Simulation summary

* a-HfO2 with an Ir3Pt overlayer: r2SCAN with HSE06 band edges (remark: a learned potential made the glass; doubtful) p-type SBH 2.966 eV
* HfSiS/single-layer BiOBr: r2SCAN+rVV10 with HSE06 band edges (remark: this method failed a lab check: a barrier's change between two contacts, against spectra) p-type SBH 3.151 eV
* a-ZrO2 with a crystalline Cr3Be overlayer, with 2 O/nm² at the interface: r2SCAN with HSE06 band edges (remark: a learned potential made the glass; doubtful) p-type SBH 3.794 eV
* a-HfSiO4 with a Mo3Pt overlayer: r2SCAN with HSE06 band edges (remark: a learned potential made the glass; doubtful) p-type SBH 4.41 eV
* a-HfO2 with a Ni3Pt overlayer: r2SCAN with HSE06 band edges (remark: a learned potential made the glass; doubtful) p-type SBH 3.326 eV
* interface between a-Pr0.9Ti0.1O0.94N0.4 and 4H-SiC: r2SCAN with hybrid band edges (remark: a learned potential made the glass; 4f levels left out) hole barrier from 4H-SiC into Pr0.9Ti0.1O0.94N0.4 0.497 eV
* a-Al2O3 with a largely disordered NbTl overlayer, with 4.5 O/nm² at the interface: r2SCAN with HSE06 band edges (remark: a learned potential made the glass; doubtful) p-type SBH 3.94 eV
* a-HfO2 with a crystalline MoNb overlayer, with 2 O/nm² at the interface: r2SCAN with HSE06 band edges (remark: a learned potential made the glass; doubtful) p-type SBH 3.902 eV
* a-HfO2 with a crystalline Zr3Ti overlayer, with 2 O/nm² at the interface: r2SCAN with HSE06 band edges (remark: a learned potential made the glass; doubtful) p-type SBH 4.392 eV
* interface between a-PrTaO4 and GaN: r2SCAN with hybrid band edges (remark: a learned potential made the glass; 4f levels left out) hole barrier from GaN into PrTaO4 1.115 eV
* a-Al2O3 with a crystalline ScVN2 overlayer, with 7 O/nm² at the interface: r2SCAN with HSE06 band edges (remark: a learned potential made the glass; doubtful) p-type SBH 4.23 eV
* amorphous Al0.6Ta0.4O1.9 on 4H-SiC: r2SCAN with hybrid band edges (remark: a learned potential made the glass) hole barrier from 4H-SiC into Al0.6Ta0.4O1.9 2.584 eV
* a-Al2O3 with a crystalline Ti3VC4 overlayer, with 4.5 O/nm² at the interface: r2SCAN with HSE06 band edges (remark: a learned potential made the glass; doubtful) p-type SBH 4.368 eV
* crystalline Os on amorphous HfSiO4 with 4.5 O/nm² between them: r2SCAN with HSE06 band edges (remark: a learned potential made the glass; doubtful) p-type SBH 3.472 eV
* interface between a-BeMgO2 and GaN: r2SCAN with hybrid band edges (remark: a learned potential made the glass) hole barrier from GaN into BeMgO2 1.523 eV
* a-HfSiO4 with a crystalline V3Al overlayer, with 4.5 O/nm² at the interface: r2SCAN with HSE06 band edges (remark: a learned potential made the glass; doubtful) p-type SBH 4.388 eV